r2SCAN run on BaO9Sr2Ti3 (P-3m1) (remark: doubtful: the cell and its end members may not have kept one structure) finished: BaTiO3–SrTiO3 mixing energy (Pm-3m endmembers as reference) = 4.802 meV per atom